DFT results

amorphous InGaZnO4 (cooled at 270 K/ps), Zn atom (bonded to 4 O; to 3 O without the defect; 2.52 Å from the defect) at interstitial H (charge +1; as a hydroxyl; nearest metals Zn at 2.3 Å, Zn at 2.5 Å, Ga at 2.7 Å, Ga at 3.0 Å and In at 3.0 Å) by r2SCAN (remark: not checked against measurements; a learned potential made the glass; without the cell's charged background, about 0.2 eV higher per unit of positive charge; with the core hole its sign may differ) => initial-state Zn 1s core-level shift (CLS) from the mean Zn binding energy in the defect-free film 0.28 eV, initial-state Zn 1s core-level binding energy shift relative to the same atom in the defect-free structure 0.08 eV
beta-Ga2O3 [C2/m], zinc–zinc complex (Zn_Ga–Zn_Ga), charge -1, spin 1/2, on the Ga site with 4 O at a mean 1.84 Å and the Ga site with 4 O at a mean 1.84 Å, about Cs symmetry, nucleus: Ga with 4 O at 1.83 to 1.86 Å, 3.28 Å from the atom with the most spin, mean of 2 alike by r2SCAN on HSE06 geometries (remark: the isotropic part lacks core polarization; in a test radical the isotropic part was over 25% off the all-electron value) => ⁶⁹Ga isotropic hyperfine coupling -16.5 MHz, ⁶⁹Ga anisotropic hyperfine parameter b (A∥ = a + 2b) 0.57 MHz
cubic In2O3, osmium at the indium position, on the In site with 6 O neighbours at a mean 2.18 Å, net spin 3 μB at charge +2 and 2 μB at charge +1 by r2SCAN (remark: from an extrapolated curve; such barriers missed their lab check, and real ones can be far lower) => classical e⁻ capture barrier (CCD curve crossing, q_initial = +2) 0.10 eV, Marcus barrier height for electron trapping at the defect with charge +2 0.11 eV
Ru(0001)-(2×2) with 0.25 ML of O in hcp sites, C atom (bonded to 3 H and C; C-C 1.53 Å) of intact adsorbed ZnEt2, coverage 0.57 per nm² by RPBE ΔSCF on r2SCAN+rVV10 geometries (remark: its lab check passed, but had no case like this; at best metastable, as a reacted form is lower) => BE(C 1s) relative to the Fermi edge with single-line experimental calibration 284.17 eV
α-Al2O3 [R-3c], C on O's site next to Zn on Al's site, charge +1, C1 symmetry by RPBE at r2SCAN's lattice => mean separation of the defect's carbon atom from 2 neighbouring oxygen atoms 1.555 Å
monoclinic HfO2, lanthanum–niobium complex (La_Hf–Nb_Hf), charge -1, spin 1/2, about C1 symmetry, nucleus: Nb with 7 O at 1.97 to 2.27 Å, part of the defect and with the most spin by HSE06 (remark: transition-metal guests' couplings missed their lab check; much of the isotropic part may be the PAW potential's error; the PAW potential put a test molecule's isotropic part far off; the orbital term is left out, and may be large) => ⁹³Nb HFC principal value (smallest in magnitude) -101 MHz, ⁹³Nb principal hyperfine coupling constant of intermediate magnitude -213 MHz, ⁹³Nb HFC principal value (largest in magnitude) -459 MHz, core-polarization contribution to the ⁹³Nb isotropic hyperfine coupling constant -48.3 MHz
α-quartz SiO2, arsenic–zirconium complex (As_Si–Zr_Si), net spin 1 μB at charge 0 and 0 μB at charge -1 by HISS (remark: one charge is never the lowest (negative U); such values missed their lab check) => full width at half maximum of the emission band at 0 K for electron capture at charge 0 0.67 eV, free-to-bound emission linewidth at 0 K (hole capture in charge state -1) 0.60 eV
pristine titanium (0001) substrate, O atom (in CHO2; bonded to C, and to 3 Ti of the surface; one of 2 alike) of reacted HCOOH (split into CHO2 (on Ti) and H (on Ti)), coverage 0.84 per nm² by RPBE ΔSCF on r2SCAN+rVV10 geometries (remark: its lab check passed, but had no case like this; other products may be lower) => BE(O 1s) relative to the Fermi edge with single-line experimental calibration 532.14 eV
Nb4N3 [I4/mmm], germanium at the niobium position, the lowest of the inequivalent sites by r2SCAN => Bader charge on Ge -0.54 e, magnetic moment on the Ge atom 0 Bohr magnetons, relaxation volume 5.7 Å^3, minimum Ge-Nb distance 2.44 Å, minimum Ge-N distance 2.77 Å
Ir(111) with one fcc-bound O atom per four top-layer Ir atoms (2×2 periodicity), Al atom (bonded to 3 H and N) of intact adsorbed AlH3(NMe3), coverage 0.98 per nm² by RPBE ΔSCF on r2SCAN+rVV10 geometries (remark: its lab check passed, but had no case like this; its calibration, in a metal, may not carry over; at best metastable, as a reacted form is lower) => BE(Al 2p3/2) relative to the Fermi edge with single-line experimental calibration 72.12 eV
N-adsorbed Nb(110) (θ = 1.1 N/nm², initially adsorbate-free surface), 0.92 nm² cell by r2SCAN+rVV10 (remark: from a provisional projection) => average ICOHP of the N-Nb bonds for added N coordinated to 5 Nb -3.71 eV, ICOBI_avg (N–Nb) for added N with 5 N–Nb bonds 0.54
diamond cubic Si [Fd-3m], Al on Si's site next to N on Si's site, charge -1, Cs symmetry, local vibrational mode: the highest of 2 by RPBE at r2SCAN's lattice => harmonic mode frequency ω (64-site supercell, Brillouin zone sampled at one point) 681 cm^-1
monoclinic ZrO2 [P2_1/c], nitrogen–tantalum complex (N_O–Ta_Zr), charge -1, spin 1/2, on the O site with 4 Zr at a mean 2.21 Å, about C1 symmetry, nucleus: Zr with 6 O at 2.07 to 2.32 Å and 1 N at 2.19 Å, 3.26 Å from the atom with the most spin by HSE06 => ∫(ρ↑ − ρ↓) dV over the atom's Voronoi cell 0.055 electrons, s-projected spin magnetization within the atom's PAW sphere 0.004 electrons, integrated d spin density inside the atomic PAW sphere 0.039 electrons
adatom-reconstructed clean Ge(111)-2×2, reaction NH3(g) → NH2* + H* (dissociative adsorption; NH2 goes to the Ge adatom and H to the Ge rest atom) at an adatom and the nearest rest atom (bare Ge and bare Ge), 1.66 nm² cell by HSE06-D3(BJ)//r2SCAN+rVV10 (remark: not checked against measurements) => ΔE_ads before reaction (negative if bound) -0.47 eV, E_rxn (product vs. separated reactants) -0.52 eV
Si–H bond of the SiGe model cluster Si(GeH3)3–H oxidized by aqueous H2O2 in the presence of HF, 3 further explicit waters, etchant at 1 mol/L, its parts already together, one-step oxidation by LC-ωPBE-D3(BJ)/SMD//B3LYP-D4 (remark: this method missed its lab check; the change with temperature is unreliable) => per-bond log10 TST rate (rate in s⁻¹) for 1 M preassociated etchant at T = 80 °C -12.9
interstitial O in amorphous In-Ga-Zn oxide (In:Ga:Zn = 4:1:1), at a site where it rests at charge 0 as a peroxide ion, with O bonded to In at 2.32 Å, In at 2.35 Å, Zn at 2.49 Å, and O bonded to In at 2.24 Å, In at 2.27 Å, In at 2.62 Å by HSE06 (relaxed in HSE06) (remark: a learned potential made the glass; not checked against measurements, and a related check on crystals missed; one site in one model; includes a lasting rearrangement of the glass) => effective two-electron correlation energy (U_eff) -1.07 eV